{"compound": "O2 adsorbed on Ni(111)", "method": "r²SCAN+rVV10//rev-vdW-DF2", "remark": "the same calculation in rev-vdW-DF2 missed its lab check", "adsorption energy E_ads (negative = bound) [eV]": -1.82, "formation energy ΔE_f with respect to gaseous H2O and H2 [eV]": 3.14}